Calculated properties

Compound  Space group  Theory  Result  measured
Ce1 Cs2 Na2 O4  C2/m  r2SCAN  Eg (r2SCAN, no SOC) 2.47 eV  -
Tl2Cu(SeO4)2·6H2O Tutton's salt  -  r2SCAN  shear modulus G 8.9 GPa; elastic modulus (E) 23.9 GPa; ν 0.34; calculated density 4.04 g/cm³; B 25.2 GPa; universal elastic anisotropy index 0.85  density 3.94 g/cm³ (monoclinic, single crystal)
Na1 O6 Os1 Pb2  P21/c  r2SCAN  number of electrons in occupied 6s states per Pb atom 1.8; occupied Pb 6s band center relative to the Fermi level -6.60 eV; number of electrons in occupied 6p states per Pb atom 0.9; occupied Pb 6p band center relative to the Fermi level -4.25 eV; number of electrons in occupied 5d states per Os atom 4.9; occupied Os 5d band center relative to the Fermi level -5.81 eV  -
C2H10F10N2Np2  C2/c  r²SCAN+rVV10  electron effective mass 29.00 m_e  -